Calculated properties

Formula & Symmetry & Functional & Remark & Magnetization M [μB/atom] \\
\hline
PdBa$_{4}$ & Cmcm, No. 63 & DFT-r2SCAN & the magnetic order is undecided & 0.04 \\
2H-WS$_{2}$ & - & DFT-r2SCAN & - & 0.00 \\